SiGeO4 in Cmmm, No. 65, (010)-oriented surface, 9.2 Å thin film; GGA-PBEsol; mean distance to the nearest neighbour: 1.801 Å; distance between the film's outermost nuclei: 8.434 Å; shortest distance between two atoms: 1.705 Å
PbAgSeF in P4/nmm, No. 129, (100)-oriented surface, 4.1 Å thin film; HSE06; mean distance to the nearest neighbour: 2.448 Å; distance between the film's outermost nuclei: 1.919 Å; shortest distance between two atoms: 2.226 Å
Al6Cu2Ru in P-3m1, No. 164, (11-20)-oriented surface, 8.1 Å thin film; r²SCAN; mean distance to the nearest neighbour: 2.446 Å; distance between the film's outermost nuclei: 6.284 Å; shortest distance between two atoms: 2.416 Å
PdMgSr, (100)-cut slab, thickness ≈ 8 Å, Au substituted for the outermost Pd; GGA-PBEsol; mean distance to the nearest neighbour: 2.832 Å; height between the outermost atoms: 6.689 Å; distance from a replaced site to the nearest atom of the rest of the film: 2.634 Å
TaNi4Ga in C2/m, (100) surface, 6.4 Å film; r²SCAN; mean distance to the nearest neighbour: 2.470 Å; distance between the film's outermost nuclei: 4.477 Å; shortest distance between two atoms: 2.421 Å
Zr4PtCu in I422, (100) surface, 6.6 Å film; r²SCAN; mean distance to the nearest neighbour: 2.715 Å; distance between the film's outermost nuclei: 4.881 Å; shortest distance between two atoms: 2.641 Å
MoSSe in R3m, No. 160, freestanding sheet, 2 layers thick; HSE06+D3; mean distance to the nearest neighbour: 2.427 Å; height between the outermost atoms: 9.533 Å; mean spacing of the layers: 6.274 Å
TbNiAl2 in Cmcm, (001) surface, 3.4 Å film; GGA-PBEsol; mean distance to the nearest neighbour: 2.508 Å; distance between the film's outermost nuclei: 2.526 Å; shortest distance between two atoms: 2.448 Å
AuBaGe2 in Cmcm, No. 63, (001)-oriented surface, 6.7 Å thin film; r²SCAN; mean distance to the nearest neighbour: 2.771 Å; distance between the film's outermost nuclei: 4.815 Å; shortest distance between two atoms: 2.482 Å
MoWS2Se2 in P2/m, No. 10, freestanding sheet, 3 layers thick; HSE06+D3; mean distance to the nearest neighbour: 2.428 Å; height between the outermost atoms: 16.10 Å; mean spacing of the layers: 6.441 Å
Cu2NaKTe2 in P-3m1, No. 164, (11-20)-oriented surface, 6.6 Å thin film; r²SCAN; mean distance to the nearest neighbour: 2.709 Å; distance between the film's outermost nuclei: 5.001 Å; shortest distance between two atoms: 2.434 Å
scheelite-type BiLiF4, (001)-oriented surface, 5.6 Å thin film; HSE06; mean distance to the nearest neighbour: 1.971 Å; distance between the film's outermost nuclei: 4.499 Å; shortest distance between two atoms: 1.872 Å
CoW in R-3m, No. 166, (11-20)-oriented surface, 8.0 Å thin film; r²SCAN; mean distance to the nearest neighbour: 2.477 Å; distance between the film's outermost nuclei: 6.414 Å; shortest distance between two atoms: 2.405 Å
Nb5Mo4Cu in P4/mmm, (101) surface, 9.4 Å film; r²SCAN; mean distance to the nearest neighbour: 2.638 Å; distance between the film's outermost nuclei: 8.478 Å; shortest distance between two atoms: 2.515 Å
HgSn2S3 in I4/mmm, No. 139, (100)-oriented surface, 5.9 Å thin film; r²SCAN; mean distance to the nearest neighbour: 2.710 Å; distance between the film's outermost nuclei: 3.985 Å; shortest distance between two atoms: 2.661 Å
Ni2CoV3Si3 in P3m1, No. 156, (11-20)-oriented surface, 5.6 Å thin film; r²SCAN; mean distance to the nearest neighbour: 2.271 Å; distance between the film's outermost nuclei: 3.985 Å; shortest distance between two atoms: 2.212 Å